Calculated properties

At the rMS-RPBEl level, the strontium silver phosphide Sr₂AgP (R-3m) shows an effective mass of electrons of 0.28 mₑ.
According to PBE0, In₄GaAs₃P₂ (R3m) (at 3 GPa) has a calculated electronic band gap of 1.33 eV.
At the DFT-LDA level, FeSi (Pm-3m) (+1% biaxial strain in the (110) plane) shows a lowest zone-centre optic mode frequency (negative when imaginary) of 299.6 1/cm.
At the DFT-LDA level, the lanthanum yttrium oxide La₃YO (Pm-3m) (at 2 GPa) shows a volume of 25.5 A^3/atom.